Computed values

Formula; Symmetry; Method; Result
KLi2Be3P3; P21/m; r2SCAN; net spin moment 0.00 μB/atom
LiBO2; Cmc21; HSE06; net spin moment 0.00 μB/atom
LiN; P4/mmm; r2SCAN; volume 10.6 Å3/atom
Zn2ICl; P3m1; r²SCAN+rVV10; net spin moment 0.00 μB/atom